At the ωB97X-D3(BJ) level, the initial complex formed between GaF3 and HBr in the gas phase before protolytic cleavage to GaBrF2 and HF (spin multiplicity 1) shows a distance between the H and F atoms that become bonded in the reaction of 2.61 Å and a Mayer bond order of the new H–F bond made by the reaction of 0.00.

According to ωB97X-D3(BJ), the gas-phase proton-transfer reaction RhH2F4 + H2 → RhH3F3 + HF has a length of the new hydrogen–fluorine bond in the second reaction product of 0.93 Å and a Mayer bond order of the new H-F bond in the second product of 0.97.